Computed values

- Cu$_{3}$C [R$\bar{3}$c]: r2SCAN+rVV10 density of states N(E) averaged over approximately E$_{F}$ ± 0.4 eV 0.475 states/eV per atom
- CsRb$_{5}$OTe$_{2}$ [Cm]: r²SCAN mean atomic volume 38.3 Å³/atom